DFT results

r²SCAN predicts that Bi<sub>4</sub>Sr<sub>3</sub>BaO<sub>12</sub> [P1, No. 1] has a B/G of 2.23, a longitudinal sound velocity of 5.02 km s⁻¹, a shear sound velocity of 2.66 km s⁻¹, a Debye-averaged speed of sound of 2.97 km s⁻¹, a T<sub>Debye</sub> of 353 K and a minimum phonon thermal conductivity of 0.91 W/(m K).